DFT results

* (10-11) Al3Ga5Zn4O16 surface (R3m): r2SCAN (remark: may be polar) surface energy 1.74 J/m2
* (010) Nb2LaSrO3N3 surface (Pmc21): r2SCAN surface energy 1.37 J/m2